[r2SCAN+rVV10] Sr2YGaTe5 [Cmc21, #36], (010) slab, top layer half a plane of Te, then Te: surface energy = 0.46 J/m2
[r2SCAN] CoB [Pnma, #62], (001) slab, top layer CoB, then CoB: surface energy = 3.23 J/m2
[r2SCAN] ThCr2Si2-type BaRh2As2, (101) slab, top layer half a plane of Ba, then Rh: surface energy = 0.87 J/m2
[r2SCAN+rVV10] Sc5SiTe5 [C2/m, #12], (010) slab, top layer Sc5SiTe5, then Sc5SiTe5: surface energy = 0.54 J/m2
[r2SCAN+rVV10] Ba5LaS6 [C2/m, #12], (131) slab, top layer S, then Ba5LaS4: surface energy = 0.52 J/m2
[r2SCAN] Os2Al3 [I4/mmm], (001) surface, ending in Al over Os: surface energy = 1.53 J/m2
[r2SCAN] ordered K1.5Na0.5SO4 [P-3m1, #164], (0001) slab, top layer half a plane of K, then O: surface energy = 0.38 J/m2
[r2SCAN] Zr8C3N2 [C2/m, #12], (221) slab, top layer Zr8C3N2, then Zr8C3N2: surface energy = 1.80 J/m2
[r2SCAN] MnRuO4 [I41md, #109], (100) slab, top layer O, then MnRuO2: surface energy = 1.11 J/m2
[r2SCAN] HoNiB4 [I4/mmm, #139], (111) slab, top layer 3 B, then 4 B: surface energy = 2.00 J/m2
[r2SCAN] ZnSiAsP [I212121], (011) surface, ending in half a plane of As over Zn: surface energy = 0.99 J/m2
[r2SCAN] X2 phase Y2SiO5, (110) slab, top layer SiO2, then O: surface energy = 1.34 J/m2
[r2SCAN] Sr3AlHO4 [I4/mcm, #140], (100) slab, top layer Sr, then 2 O: surface energy = 1.06 J/m2
[r2SCAN] Ta3P [P42/n], (100) surface, ending in TaP over Ta: surface energy = 2.81 J/m2
[r2SCAN] Ba6PtRu2O12Cl2 [P-3m1, #164], (01-11) slab, top layer O, then Ba and BaO2Cl: surface energy = 0.56 J/m2
[r2SCAN] Mg6Ge2Si [Immm], (001) surface, ending in Mg2Ge over Mg2Si: surface energy = 0.88 J/m2